When a Ga atom (bonded to 5 O; to 4 O without the defect; 3.49 Å from the defect) at interstitial H (charge +1; as a hydroxyl; nearest metals Zn at 2.3 Å, Zn at 2.4 Å, Ga at 2.4 Å, Ga at 2.5 Å and In at 3.0 Å) in amorphous In-Ga-Zn oxide (In:Ga:Zn = 2:3:1) is calculated with HSE06 on r2SCAN geometries (remark: such values missed their lab check; a learned potential made the glass), the ⁷¹Ga quadrupole coupling C_Q (eQV_zz/h) is 15.4 MHz. When a Ga atom (bonded to 4 O; to 5 O without the defect; 2.47 Å from the defect) at an O vacancy (charge +2; the missing O was bonded to 4 Ga; nearest metals Ga at 2.1 Å, Ga at 2.2 Å, Ga at 2.3 Å, Ga at 2.5 Å and Ga at 3.4 Å) in Ga2O3 in the amorphous phase is calculated with r2SCAN meta-GGA (remark: such values missed their lab check; a learned potential made the glass), the ⁷¹Ga quadrupole coupling C_Q (eQV_zz/h) is -22.3 MHz and the electric field gradient asymmetry parameter is 0.07. We ran LAK on r2SCAN geometries on a Ga atom (bonded to 5 O; to 4 O without the defect; 3.91 Å from the defect) at an O vacancy holding two H (charge 0; as two H on metals; the missing O was bonded to 2 Ga and 2 Zn; nearest metals Ga at 2.2 Å, Ga at 2.4 Å, Zn at 2.5 Å, Zn at 2.6 Å and Ga at 3.6 Å) in Ga-Zn-O in the amorphous phase (Ga:Zn at. ratio 2:1) (remark: such values missed their lab check; a learned potential made the glass; the sign means little, as η is near 1) and found that its ⁷¹Ga quadrupole coupling C_Q (eQV_zz/h) is 14.3 MHz. When a Ga atom (bonded to 4 O; to 5 O without the defect; 2.96 Å from the defect) at an O vacancy holding two H (charge +2; as one H on metal and a hydroxyl; the missing O was bonded to 2 Ga and 1 Zn; nearest metals Ga at 1.5 Å, Zn at 2.4 Å, Ga at 2.5 Å, Zn at 3.1 Å and Zn at 3.3 Å) in amorphous Ga-Zn oxide (Ga:Zn = 1:1) is calculated with LAK on r2SCAN geometries (remark: such values missed their lab check; a learned potential made the glass), the ⁷¹Ga quadrupole coupling C_Q (eQV_zz/h) is -28.5 MHz. We ran r2SCAN meta-GGA on a Ga atom (bonded to 5 O; 3.90 Å from the defect) at interstitial H (charge +1; as a hydroxyl; nearest metals Ga at 2.4 Å, Ga at 2.5 Å, Ga at 2.9 Å, Ga at 3.1 Å and Zn at 3.3 Å) in Ga-Zn-O in the amorphous phase (Ga:Zn at. ratio 5:1) (remark: such values missed their lab check; a learned potential made the glass; the sign means little, as η is near 1) and found that its ⁷¹Ga quadrupole coupling C_Q (eQV_zz/h) is 20.0 MHz and its electric field gradient asymmetry parameter is 0.98. When a Ga atom (bonded to 4 O; 3.02 Å from the defect) at interstitial H (charge -1; as H on metal; nearest metals In at 1.8 Å, In at 1.8 Å, Ga at 3.0 Å, Ga at 3.1 Å and In at 3.3 Å) in In-Ga-O in the amorphous phase (In:Ga at. ratio 2:1) is calculated with r2SCAN meta-GGA (remark: such values missed their lab check; a learned potential made the glass; usually not the lowest form at this charge), the ⁷¹Ga quadrupole coupling C_Q (eQV_zz/h) is -14.0 MHz and the electric field gradient asymmetry parameter is 0.76. When a Ga atom (neighbours O at 1.84, 1.87 and 1.87 Å; H at 1.62 Å; nearest metal Ga at 2.78 Å; 1.62 Å from the defect) at an O vacancy holding one H (charge +1; as H on metal; the missing O was bonded to 1 In and 2 Ga; nearest metals Ga at 1.9 Å, Ga at 2.1 Å, In at 2.2 Å, Ga at 3.6 Å and Ga at 3.6 Å) in In-Ga-O in the amorphous phase (In:Ga at. ratio 1:5) is calculated with LAK on r2SCAN geometries (remark: such values missed their lab check; a learned potential made the glass), the ⁷¹Ga quadrupole coupling C_Q (eQV_zz/h) is -13.1 MHz and the electric field gradient asymmetry parameter is 0.84. We ran r2SCAN meta-GGA on a Ga atom (bonded to 4 O; 3.60 Å from the defect) at interstitial H (charge -1; as a hydroxyl; nearest metals In at 2.4 Å, Ga at 2.5 Å, Ga at 2.7 Å, In at 2.8 Å and In at 2.8 Å) in a-InGaZnO (In:Ga:Zn = 1:4:1) (remark: such values missed their lab check; a learned potential made the glass; metals trap two of the electrons, and in HSE06 such forms are almost never as stable as charge +1; includes a lasting rearrangement of the glass) and found that its ⁷¹Ga quadrupole coupling C_Q (eQV_zz/h) is 16.4 MHz and its electric field gradient asymmetry parameter is 0.05.